First-principles data

1. α-cristobalite SiO2(101) with 4.9 F per nm², then modified (added HF: 4.9 per nm²), recoil ejection of HF from the surface, kick along the outward normal to the group HF as a whole, which has no covalent bonds to the surface and whose F lies 1.21 Å below the highest atom, 1.63 nm² cell at 0 K, one trajectory after a recoil of 1.106 eV: r²SCAN molecular dynamics (remark: may be off, as the trajectory didn't conserve energy well) greatest force pulling the HF back 0.46 eV/Å, rise of the HF at the greatest force 1.60 Å, angle of its flight from the normal (as the HF comes clear) 33 degrees, kinetic energy of its lateral motion (as the HF comes clear) 0.08 eV, kinetic energy of its rotation and vibration (as the HF comes clear) 0.00 eV, kinetic energy of the slab (as the HF comes clear) 0.08 eV